First-principles data

crystal	space group	theory	formation energy [eV per atom]
BiHgO2Cl	P2_1/m, monoclinic	r²SCAN+rVV10	-1.0
Y4GeS4	C2/m, monoclinic	DFT-r2SCAN	-2.1